Simulation summary

Hf2Zr2S4TeSe3, two-dimensional structure
functional: PBEsol
remark: doubtful: it includes the strain energy of another functional's geometry
mixing enthalpy ΔH_mix with respect to HfZrS2Se2 and HfZrS2Te2 in the same 2D structure: 0.273 meV/atom